With LDA, we obtain for a nanosheet of Br2 Cl2 Mn1 Ni1 [C2/m, #12] (number of layers: 2) a largest single-site spin moment (m_max) of 4.477 μB.
Calculations on the neutral point defect V_Se (site 1 of 4) in ordered HgAl1.5In0.5Se4 [C2, #5] (28-atom cell, μi = μi(pure element)) with LDA (remark: doubtful: it includes the strain energy of another functional's geometry) yield a formation energy of 2.62 eV.
With GGA-PBE, we obtain for a (11-20) slab of Al1 B1 N2 [P3m1, #156] (4.3 Å thick film) an ionization energy of 4.94 eV.
Calculations on In2PAs [I-42d] with HSE06@PBE yield a calculated maximum gap around the Fermi energy of 0.762 eV and a calculated gap between the highest occupied and lowest unoccupied levels of 0.762 eV.
Calculations on a neutral Mg-on-Ti antisite in MgB2TiO6 [R-3] (40-atom cell) with SCAN yield a net spin magnetisation per cell of 2 μB and a largest single-site spin moment (m_max) of 0.182 μB.
As measured, Ni (Fm-3m) has a mean surface energy of 1.82 J/m². Calculations on a (311) slab of fcc Ni (11.4 Å thick film) with LDA yield a surface energy σ of 2.95 J/m^2.
Calculations on a (11-20) slab of C1 Mo1 N1 Ta1 [P-6m2, #187] (5.4 Å thick film) with GGA-PBEsol yield an average DOS within approximately ±0.2 eV of the Fermi level of 0.306 states/eV per atom.
With GGA-PBE, we obtain for Al3 As1 P2 [Cm, #8] (remark: doubtful) an effective mass of electrons of 0.32 m₀.
With PET-MAD-S 1.6 (machine-learned potential), we obtain for the point defect N_S (site 1 of 3) in ordered InSe0.25S0.75 [Pm, #6] (sublattice concentration 1/12) (remark: doubtful: it relaxed to a cell whose proportions differ from the given one's by over 8%) a substitution energy E_sub of 2.47 eV.
Calculations on a (001) slab of Al1 O3 Sc1 [C2/m, #12] (6.4 Å thick film) with GGA-PBE yield an electron affinity of 2.37 eV.
Calculations on the (010) surface of Ga2AlP3 [Imm2] (11.7 Å film) with PBE0@PBE yield an electron affinity of 3.76 eV.
Calculations on a neutral As-on-C antisite in Nb2CAs MAX phase [P63/mmc] (32-atom cell, from the pure elements) with GGA-PBEsol yield a formation energy of 2.30 eV.
With GGA-PBE, we obtain for gamma-MoC [P-6m2] an average DOS within approximately ±0.2 eV of the Fermi level of 0.210 states/eV per atom and an average vF of 5.672 10⁵ m/s.
With GGA-PBE, we obtain for a (100) slab of N4 O3 Si3 Y2 [P-42_1m, #113] (7.6 Å thick film) a surface energy σ of 2.37 J/m^2.
Calculations on Li7 Mg1 [Im-3m, #229] with MEAM (force field) yield a K0 of 8 GPa.
With GGA-PBEsol, we obtain for ordered Ge0.25Si0.75 [Cmcm, #63] a calculated band gap of 0.40 eV.